interfacial Mn at coincident Ru(0001)/TiN(001), solute occupying the most open Ru site, one per 1.01 nm², surface cells matched 16:11, rotated by 4.3°, TiN strained 3.1% and -0.2%
functional: DFT-r2SCAN
remark: not checked against measurements; an idealized interface, with no sites tried inside the TiN
segregation energy from a substitutional site in bulk Ru (negative if bound): -0.23 eV

S at the Ru(0001)/bcc Ta(110) coincidence interface, substituting on the most compressed Ru site, solute coverage 1 atom/0.76 nm², coincidence of 6:5 surface cells, twist angle 19.5°, in-plane strain in Ta of 0.2% and -1.8%
functional: DFT-r2SCAN
remark: not checked against measurements; an idealized interface, with no sites tried inside the Ta
segregation energy from a substitutional site in bulk Ru (negative if bound): -0.31 eV

Cr at the (20-21)[1-210] symmetric tilt grain boundary of hcp Ru, solute coverage of one atom per 0.72 nm²
functional: DFT-PBEsol
remark: the same calculation in r2SCAN missed its lab check
segregation energy from a substitutional site in bulk Ru (negative if bound) (most stable site): 0.13 eV

Si dopant at the coincidence-site-lattice interface between Ru(0001) and two stacked graphene sheets, interfacial area of 0.82 nm² per solute, 13:16 surface-cell matching, rotated 13.9°, strains of -1% and -1% applied to the graphene
functional: RPBE+D4
remark: not checked against measurements; an idealized interface, with no sites tried inside the graphene; its dispersion energy is unsure; its electronic state is unsure
segregation energy from a substitutional site in bulk Ru (negative if bound) (most stable site): -1.06 eV